Calculated properties

## IrZn6 (Cmmm)
DFT-r2SCAN results
shortest Ir–Zn bond length: 2.57 Å
Zn–Zn nearest-neighbor distance: 2.58 Å

## Ca3SnBr8 (R-3m)
r2SCAN+rVV10 results
ΔE(VB1–VB2): 1.24 eV

## Ti2Ir (I4/mmm)
DFT-r2SCAN results
formation enthalpy: -0.78 eV per atom

## Ag4Te2Se (C2/m)
DFT-r2SCAN results
bare conduction-electron plasma energy E_p: 1.86 eV
minimum Drude plasma frequency over polarization directions: 1.08 eV
ħω of the lowest plasmon: 11.87 eV
solar absorptance α_s (opaque): 62 %
light transmittance τ_v of a 10 nm layer: 43 %
width of the photon-energy range with hyperbolic dispersion: 0.10 eV

## NiPa2O6 (Pnnm)
r2SCAN+U results
formation enthalpy: -3.27 eV per atom

## Au3SbS3 (P21/c)
r2SCAN+rVV10 results
average volume per atom: 21.9 A^3/atom

## LaPt2In (R-3m)
DFT-r2SCAN results
bare conduction-electron plasma energy E_p: 5.35 eV
minimum Drude plasma frequency over polarization directions: 3.95 eV
ħω of the lowest plasmon: 11.66 eV
Q_LSP (−ε′/ε″) at 633 nm: 0.23
solar absorptance α_s (opaque): 40 %
light transmittance τ_v of a 10 nm layer: 36 %

## VMo7 (R-3m)
DFT-r2SCAN results
real part of the dielectric constant at a wavelength of 633 nm: -1.6
imaginary part of the dielectric constant at a wavelength of 633 nm: 29

## Rh3Zn2Ge (Cmmm)
DFT-r2SCAN results
Rh 4d PDOS per atom integrated over occupied states: 8.6
E_F-referenced center of mass of the occupied Rh 4d partial DOS: -2.68 eV
Zn 3d PDOS per atom integrated over occupied states: 10
E_F-referenced center of mass of the occupied Zn 3d partial DOS: -7.26 eV
Ge 4s PDOS per atom integrated over occupied states: 1.3
E_F-referenced center of mass of the occupied Ge 4s partial DOS: -10.10 eV

## Co2PtSb6 (P-31m)
DFT-r2SCAN results
Co 3d PDOS per atom integrated over occupied states: 8.1
E_F-referenced center of mass of the occupied Co 3d partial DOS: -1.57 eV
Pt 5d PDOS per atom integrated over occupied states: 9.0
E_F-referenced center of mass of the occupied Pt 5d partial DOS: -3.79 eV
Sb 5s PDOS per atom integrated over occupied states: 1.7
E_F-referenced center of mass of the occupied Sb 5s partial DOS: -9.21 eV

## LaPtCuAl2 (P4/nmm)
DFT-r2SCAN results
average atomic basin volume of lanthanum from Bader analysis: 21.6 Å³
average atomic basin volume of platinum from Bader analysis: 34.4 Å³
average atomic basin volume of copper from Bader analysis: 21.3 Å³
average atomic basin volume of aluminum from Bader analysis: 9.4 Å³

## MgZn(TeO3)2 (C2/c)
DFT-r2SCAN results
average volume per atom: 14.4 A^3/atom

## Rb2NaPuBr6 (P21/c)
r2SCAN+U results
magnetization M: 0.50 μB/atom

## CoRu3 (Pmmn)
DFT-r2SCAN results
Co 3d PDOS per atom integrated over occupied states: 7.7
E_F-referenced center of mass of the occupied Co 3d partial DOS: -2.51 eV
Ru 4d PDOS per atom integrated over occupied states: 7.2
E_F-referenced center of mass of the occupied Ru 4d partial DOS: -3.36 eV

## CaMg3In7 (Cmcm)
DFT-r2SCAN results
average volume per atom: 24.9 A^3/atom

## LaMgAuZn2 (Imm2)
DFT-r2SCAN results
elastic constant C44: 36.7 GPa
elastic constant C55: 37.3 GPa
elastic constant C66: 23.1 GPa